C15 TaV₂ (-1.5% biaxial strain in the (001) plane) was studied in PBEsol, where its density of states within about 0.2 eV of the Fermi level equals 1.227 states/eV per atom, its energy relative to the unstrained cell equals 4.646 meV/atom and its mean in-plane stress, positive in tension equals -3.757 GPa.

InAlO3 (R32) was studied in revPBE+D3(BJ), where its shear modulus (Hill average) equals 87.77 GPa, its Young's modulus (Hill average) equals 228.4 GPa, its elastic constant C11 equals 342.7 GPa, its elastic constant C12 equals 161.9 GPa and its elastic constant C13 equals 111.7 GPa.

Within PBEsol, the hafnium tantalum silicide HfTaSi₂ (P4/mmm) is found to have an elastic Debye temperature of 316.0 K.

EuFe₂PAs (I4mm) (-0.8% uniaxial strain along [100]) was studied in PBE, where its volume equals 16.1 Å³ per atom.

Within PET-OMAD-S (machine-learned potential), Cd4ZnHgSe2Te4 (P3m1) is found to have a formation energy of -0.37 eV per atom.

Within AM05, Sc₂PCl (Fmmm) (at 6 GPa) is found to have a calculated band gap of 0.00 eV.

Within r2SCAN+D3(BJ)+SOC, HfTa₂Si₃C₆ (P3m1) (on the lattice of Ta2VSi3C6) is found to have a density of states within about 0.4 eV of the Fermi level of 0.169 states/eV per atom.

Na7AgB4O10 (P1) was studied in PBE+D3(BJ), where its mean electron effective mass equals 0.56 electron masses.